hexagonal TiC (space group P63/mmc, hexagonal)
functional: DFT-PBE
E_f: -0.64 eV/atom
experimental value: TiC (Fm-3m): formation enthalpy -183.7 kJ/mol (298 K, composition close to stoichiometric)

cubic NaAlCrO4 (space group P213, cubic)
functional: PBE+U
E_f: -2.47 eV/atom

trigonal GaAl2H9 (space group P-3m1, trigonal)
functional: DFT-PBE
E_f: 0.11 eV/atom

LiGaO2 (space group I41/amd)
functional: MACE-MPA-0+D3(BJ) (machine-learned potential)
E_f: -2.19 eV/atom

monoclinic ordered Mg0.75Cd0.25F2 (space group P2/m, monoclinic)
functional: SevenNet-l3i5 (machine-learned potential)
E_f: -3.21 eV/atom

hexagonal InBGe (space group P63/mmc, hexagonal)
functional: DFT-PBE
E_f: 0.42 eV/atom

tetragonal Ba2RuTaO6 (space group P4/mmm, tetragonal)
functional: DFT-PBEsol
E_f: -2.58 eV/atom

cubic Zr3N4 (space group I-43d, cubic)
functional: SevenNet-0+D3(BJ) (machine-learned potential)
E_f: -1.36 eV/atom

tetragonal AlPO4 (space group I-4, tetragonal)
functional: SCAN
remark: doubtful: it includes the strain energy of another functional's geometry
E_f: -2.96 eV/atom
experimental value: AlPO4 (phase not stated): formation enthalpy -1733 kJ/mol (298 K)

LiPtGa2 (space group Fm-3m)
functional: DFT-PBEsol
E_f: -0.64 eV/atom

monoclinic W4FeNiB4 (space group C2/m, monoclinic)
functional: MACE-MPA-0 (machine-learned potential)
E_f: -0.44 eV/atom

cubic ordered Zn0.25Cd0.75Se (space group P-43m, cubic)
functional: PET-OMat-S (machine-learned potential)
E_f: -0.64 eV/atom

monoclinic ordered Sn0.25Si0.75 (space group Cm, monoclinic)
functional: DFT (LDA)
remark: doubtful: it includes the strain energy of another functional's geometry
E_f: 0.15 eV/atom

orthorhombic PbSrHf2O6 (space group Amm2, orthorhombic)
functional: DFT (LDA)
E_f: -3.35 eV/atom

rhombohedral ZnMnS2 (space group R3m, rhombohedral)
functional: DFT (LDA)
remark: not the ground state; doubtful: it includes the strain energy of another functional's geometry
E_f: -0.53 eV/atom

triclinic RbTlMnO4 (space group P1, triclinic)
functional: PBE+U
E_f: -1.47 eV/atom